Calculated properties

Within r2SCAN+rVV10, SrThP2 (R-3m) is found to have an electron effective mass of 0.30 m_e.